Simulation summary

Ca2Pd3Ga (R-3m, rhombohedral) was studied in r2SCAN, where its volume per atom equals 18.7 Å^3/atom.

Within r2SCAN+rVV10, Zn2GeSe4 (I-4, tetragonal) is found to have a density of 5.26 g/cm3, a signed distance to the hull of all other phases (positive above) of 7 meV per atom and a cohesive energy (E_coh) of 3.20 eV per atom.

Within r2SCAN, CeZnGe2 (I4/mmm, tetragonal) is found to have a maximum on-site magnetic moment of 0.68 μ_B, a magnetization of 0.00 T, a magnitude of the spin polarisation P at the Fermi energy of 0.00 % and a ferromagnetic stabilization energy relative to the lowest competing magnetic order of -14 meV per magnetic atom.

Within HSE06, Cu2In2TeS3 (C2) is found to have a volume per atom of 23.6 Å^3/atom.